Calculated properties

crystal, case, method, remark, result
bixbyite scandium sesquioxide, "O-vacancy-assisted migration of O-site C, path: the lowest for long-range travel, charge 0", PBEsol, a rival form or path lies close; not checked against measurements, "lowest eigenvalue of the saddle-point elastic dipole tensor relative to the orientation-averaged ground state (positive for lattice expansion) 6.9 eV; middle principal value of the elastic dipole difference between the transition state and the orientational average of the ground state, positive for expansion 12.1 eV; largest principal value of the saddle-point elastic dipole tensor relative to the orientationally averaged ground-state dipole tensor (positive for lattice expansion) 20.1 eV"
gaseous FeF2(CO), name: carbonyldifluoroiron, ωB97X-D3(BJ), -, Fe Hirshfeld charge 0.51 e; Hirshfeld charge q(F) per atom -0.34 e; Hirshfeld charge of the carbonyl ligand 0.18 e; integrated spin density on the Fe atom (Hirshfeld partitioning) 3.67; Hirshfeld spin population on each F atom 0.14; Hirshfeld spin density on the CO ligand 0.04
amorphous In-Ga-O with In:Ga = 1:1, "O atom (bonded to 1 In and 3 Ga; 2.74 Å from the defect) at interstitial H (charge -1; as a hydroxyl; nearest metals Ga at 2.4 Å, Ga at 2.4 Å, Ga at 2.6 Å, In at 2.9 Å and In at 3.1 Å)", r2SCAN, "not checked against measurements; a learned potential made the glass; it may ionize in a larger cell; metals trap two of the electrons, and in HSE06 such forms are almost never as stable as charge +1; includes a lasting rearrangement of the glass; without the cell's charged background, about 0.2 eV higher per unit of positive charge; with the core hole its sign may differ", "initial-state oxygen 1s core-electron binding energy minus its mean value in the film without defects 0.39 eV; O 1s binding energy shift in the initial-state approximation, relative to the same atom without the defect 0.30 eV"
polar orthorhombic ZrO2 with both Sn substitution (3.12% of cation sites) and uncompensated O-site vacancies (3.12% of O sites), "zero pressure, one Zr31SnO62 SQS", PBEsol, not checked against measurements, lattice parameter a 5.266 Å; cell parameter b 5.045 Å; c 5.078 Å
adsorbed layer of H atoms on Ir(211), A = 1.09 nm², RPBE//rev-vdW-DF2, -, "average formation energy per adsorbate at a coverage of 0.9 nm⁻², relative to gas-phase H2 -0.65 eV; average formation energy per adsorbate at a coverage of 5.5 nm⁻², relative to gas-phase H2 -0.68 eV; average formation energy per adsorbate at a coverage of 9.1 nm⁻², relative to gas-phase H2 -0.53 eV; average formation energy per adsorbate at a coverage of 11.0 nm⁻², relative to gas-phase H2 -0.49 eV; average formation energy per adsorbate at a coverage of 12.8 nm⁻², relative to gas-phase H2 -0.44 eV; average formation energy per adsorbate at a coverage of 14.6 nm⁻², relative to gas-phase H2 -0.40 eV"
dmpd adsorbed on Ru(10-11), "dmpd: 2,4-dimethylpentadienyl", rev-vdW-DF2, -, adsorbate net charge from Bader charge analysis -0.64 e; ΔΦ upon adsorption (1 adsorbate per 0.93 nm²) -1.17 eV; highest unscaled harmonic adsorbate frequency ω_max 3051 cm^-1
Ti(OMe)4 adsorbed on bare NiAl(110), "coverage 1.08 per nm², intact", r²SCAN+rVV10, "this method missed its lab check; counts from the monomer, though the vapour can be largely dimers", binding energy to the surface (negative if bound) -2.57 eV
amorphous InGaZnO4 of low density (5.24 g/cm³), "In atom (with a share of the trapped electrons; neighbours O at 2.10, 2.12 and 2.15 Å; nearest metal Ga at 2.60 Å; 4.62 Å from the defect) at interstitial H (charge -1; as a hydroxyl; nearest metals Ga at 2.5 Å, In at 2.6 Å, In at 2.8 Å, In at 2.8 Å and In at 3.1 Å)", LAK ΔSCF on r²SCAN geometries, "not checked against measurements; a learned potential made the glass; metals trap two of the electrons, and in HSE06 such forms are almost never as stable as charge +1; without the cell's charged background, about 0.2 eV higher per unit of positive charge", ΔEB(In 3d) with respect to the pristine-film In average -0.14 eV
alpha-aluminum(III) oxide, "substitutional Zn on the Al site, spin-1/2 center with charge 0 and roughly C1 symmetry", DD-PBE0 on HSE06 geometries, -, total spin population on the Al atoms -0.02 electrons; total spin population on the O atoms 0.90 electrons; total spin population on the Zn atoms 0.12 electrons
volume self-diffusion in molybdenum, -, r2SCAN, this method missed its lab check, migration barrier of the Mo vacancy 1.35 eV; migration barrier of the Mo self-interstitial 0.04 eV
isolated neutral Cr–Ba atom pair, lowest-lying electronic state obtained, scalar-relativistic r²SCAN, -, energy of the next electron configuration found above the lowest at 0.4 Å separation 0.99 eV; energy of the next electron configuration found above the lowest at 0.8 Å separation 0.71 eV; energy of the next electron configuration found above the lowest at 1.1 Å separation 0.54 eV; energy of the next electron configuration found above the lowest at 1.2 Å separation 0.40 eV; energy of the next electron configuration found above the lowest at 1.3 Å separation 0.13 eV; energy of the next electron configuration found above the lowest at 1.4 Å separation 0.43 eV
parallel bilayer InSe at the midpoint of the sliding path from AbbA BccB to AbbA CaaC, "anion sites in capitals, lowest plane first, at a biaxial strain of -4%", HSE06-D3(BJ) on r²SCAN+rVV10 geometries, "not checked against measurements; sensitive to the layer spacing, which this method didn't relax", stacking energy relative to AbbA BccB 23.02 meV per unit cell